Calculated properties

Task: estimate the rVV10 result for orthorhombic SnHgSe (space group Cmme, orthorhombic) ((001) plane strained biaxially by +1%).
Answer: mean density of states in a window of roughly ±0.2 eV centred on E_F 0.121 states/eV per atom, E_strained − E_unstrained 1.731 meV per atom and avg. in-plane stress (+ = tension) 0.907 GPa

Q: What does GGA-PBEsol give for B3 magnesium telluride (under uniaxial strain of +0.8% in the [001] direction)?
A: The softest optical mode frequency at q = 0 (negative if unstable) is 238.8 cm-1, the mean κ_lat (T = 300 K) is 11.15 W m-1 K-1, the κ_ph(300 K) perpendicular to the c axis is 11.04 W m-1 K-1, the phonon thermal conductivity along the c-axis at 300 K is 11.37 W m-1 K-1 and the average lattice thermal conductivity of the isotopically pure crystal at 300 K is 11.51 W m-1 K-1.

Q: What does HSE give for rhombohedral InLuSe2 (space group R3m, rhombohedral) ((0001) plane strained biaxially by +1%)?
A: The lattice constant a is 4.092 angstrom, the lattice parameter c is 23.44 angstrom, the density is 6.562 g/cm³, the average distance from each atom to its closest neighbor is 2.944 angstrom, the minimum distance from In to its nearest neighbors is 3.276 angstrom and the distance from In to its farthest first-shell neighbor is 3.374 angstrom.

Task: estimate the GGA-PBEsol result for tetragonal GaInLi2Se4 (space group I-42m, tetragonal).
Answer: conduction-band effective mass 0.16 m_e

Task: estimate the MACE-MPA-0 (machine-learned potential) result for cubic Mg4SrK (space group F-43m, cubic).
Answer: softest optical mode frequency at q = 0 (negative if unstable) 89.82 cm-1

Task: estimate the PET-MAD-S 1.6 (machine-learned potential) result for orthorhombic AgKCsF5 (space group Pmmm, orthorhombic).
Answer: bulk modulus K 22 GPa

Task: estimate the r²SCAN result for orthorhombic Ge2MgSe2Te (space group Immm, orthorhombic).
Answer: calculated smallest direct gap 1.055 eV

Task: estimate the r²SCAN result for Nb3RuN4 (space group P-3m1).
Answer: V/N 10.6 A^3/atom